We ran r²SCAN on monoclinic Y6PSe3S2 [C2/m] and found that its average Bader volume per Y atom is 15.7 Å3, its average Bader volume per P atom is 30.1 Å3, its average Bader volume per Se atom is 31.8 Å3 and its average Bader volume per S atom is 27.4 Å3.
When monoclinic Pd-Ag-Au compound Pd3AgAu4 [C2/m] is calculated with r²SCAN, the DOS at EF with SOC is 0.34 per eV per atom.
When monoclinic Rb2PbThSe4 (rubidium lead thorium selenide) [P2/m] is calculated with r²SCAN+rVV10, the shear modulus is 20.3 GPa, the Young modulus is 51.4 GPa, the Poisson's ratio (μ) is 0.26, the theoretical density is 5.83 g/cc, the K is 36.2 GPa and the universal anisotropy is 0.92.
We ran r²SCAN on tetragonal CuSiP2 [I-42d] and found that its electric field gradient Vzz at Cu is 0.33 ×10²¹ V/m², its Cu quadrupolar asymmetry parameter ηQ is 0.00, its Cu quadrupolar coupling constant CQ (absolute value) is 1.77 MHz, its maximum copper nuclear quadrupole resonance (NQR) frequency is 0.886 MHz, its electric field gradient Vzz at Si is 0.07 ×10²¹ V/m² and its Si quadrupolar asymmetry parameter ηQ is 0.00.